[DFT-r2SCAN] ZrMnFeP2 [I-4m2]: elastic constant (C11) = 393 GPa, elastic constant (C12) = 137 GPa, elastic constant (C13) = 131 GPa, elastic constant (C33) = 339 GPa, elastic constant (C44) = 117 GPa, elastic constant (C66) = 142 GPa
[DFT-r2SCAN] MgHfIrZn [F-43m]: elastic constant (C11) = 183 GPa, elastic constant (C12) = 126 GPa, elastic constant (C44) = 85.1 GPa
[r2SCAN with spin–orbit coupling] C6H6NO6PZn [P21/m]: r2SCAN gap with the coupling = 2.75 eV
[r2SCAN+rVV10 shifted to the HSE06 gap] AlH5C6OCl2 [P-1]: refractive index at long wavelengths = 1.72, electronic permittivity = 2.94, refractive index at 589 nm = 1.75, birefringence at long wavelengths = 0.216, birefringence at 589 nm = 0.242, Abbe number = 30
[r2SCAN shifted to the HSE06 gap] Cs2SiO2(OH)2 [P-1]: onset of direct absorption at 1 per μm = 6.39 eV, calculated onset above band gap = 0.81 eV, onset of direct absorption at 10 per μm = 7.06 eV, direct absorption at 589 nm = 0.00 per μm, efficiency of an ideal solar cell 0.5 μm thick by direct absorption = 0.0 %
[DFT-r2SCAN] Ni3Pt3Al2 [Pmmm]: mean Bader basin volume (Ni) = 11.6 Å³, mean Bader basin volume (Pt) = 19.7 Å³, mean Bader basin volume (Al) = 5.1 Å³
[DFT-HSE06] Na3SbO(PO4)2 [P212121]: calculated band gap = 4.81 eV
[DFT-r2SCAN] Fe2MnAl [P4/mmm]: nearest neighbours (Fe–Al) = 2.59 Å, nearest neighbours (Mn–Mn) = 2.64 Å
[DFT-HSE06] LaNiIO6 [P312]: calculated least direct gap = 3.97 eV, calculated band gap with spin-orbit coupling = 3.93 eV
[DFT-r2SCAN] Ti5Se8 [C2/m]: states at the Fermi level = 0.40 per eV per atom
[DFT-r2SCAN] TiV2Ir [Ama2]: states at the Fermi level = 0.73 per eV per atom
[DFT-r2SCAN] HfZrCu [P4/mmm]: interband ε2 (3 eV) = 15, interband ε2 (5 eV) = 10
[DFT-r2SCAN] LaCuAg2 [C2/c]: formation energy = -0.20 eV per atom
[DFT-r2SCAN] Y4Rh2Zn5 [P2/m]: elastic constant (C11) = 124 GPa, elastic constant (C12) = 48.4 GPa, elastic constant (C13) = 54.1 GPa, elastic constant (C22) = 87.4 GPa, elastic constant (C23) = 64.1 GPa, elastic constant (C33) = 97.8 GPa
[DFT-HSE06] Eu2H3I [P-3m1]: calculated band gap = 1.36 eV
[DFT-r2SCAN] CoPt5 [P4/mmm]: bulk modulus = 253 GPa
[r2SCAN+rVV10] Rb3Ag2CaCl9 [P-3m1]: interband ε2 (0.5 eV) = 19, interband ε2 (0.75 eV) = 6.8, interband ε2 (1 eV) = 8.1, interband ε2 (1.25 eV) = 7.1, interband ε2 (1.5 eV) = 2.2, interband ε2 (2 eV) = 1.0
[r2SCAN+rVV10] Tl2CaInCl5 [Cmc21]: nearest neighbours (Ca–Cl) = 2.71 Å, nearest neighbours (In–Cl) = 2.84 Å, nearest neighbours (Tl–Cl) = 2.97 Å
[r2SCAN shifted to the HSE06 gap] K2Li2SeS [P4mm]: refractive index at long wavelengths = 1.93, electronic permittivity = 3.72, refractive index at 589 nm = 2.00, birefringence at long wavelengths = 0.015, birefringence at 589 nm = 0.020, Abbe number = 19
[r2SCAN+U] SrMgCr(PO4)2 [P-1]: energy above hull = 30 meV/atom, density = 3.81 g/cm³
[r2SCAN+rVV10] Cs2PdWSe4 [Fddd]: energy above hull = 14 meV/atom, cohesive energy = 4.06 eV/atom, density = 5.61 g/cm³, formation energy with spin-orbit coupling = -0.906 eV/atom
[DFT-r2SCAN] Hf3Ti2Bi4 [C2/m]: plasma frequency = 1.85 eV, rms Fermi velocity = 2.20 ×10⁵ m/s, resistivity times mean free path = 34.5 ×10⁻¹⁶ Ω m², lowest plasma frequency = 1.38 eV, highest plasma frequency = 2.11 eV, resistivity times mean free path along best axis = 27.5 ×10⁻¹⁶ Ω m²
[DFT-r2SCAN] NdCu2Ge2 [I4/mmm]: colour CIELAB (L*) = 75, colour CIELAB (a*) = 4, colour CIELAB (b*) = -1, colour CIELAB (C*) = 4
[DFT-r2SCAN] Sr3Zn9In2 [Immm]: states at the Fermi level = 0.45 per eV per atom